DFT results

At the mTASK level, SrFeCr2O8 (P-3m1) (-1% uniaxial strain along [11-20]) shows a density of states within about 0.4 eV of the Fermi level of 0.262 states/eV per atom, a spin polarisation near the Fermi level of -99.96 % and a largest spin moment on one atom of 4.130 μB.